Q: What does r2SCAN meta-GGA give for Bi$_2$LaBa$_3$O$_9$ (space group P$\bar{3}$m1)?
A: The optical absorption per unit volume of a small spherical particle in water between 400 and 700 nm is 8.4 μm²/μm³ and the optical absorption per unit volume of a small spherical particle in water between 700 and 1350 nm is 1.9 μm²/μm³.

Task: estimate the HSE06 hybrid DFT result for CaMnC$_2$O$_6$ (space group R$\bar{3}$).
Answer: calculated E$_g$ 5.6 eV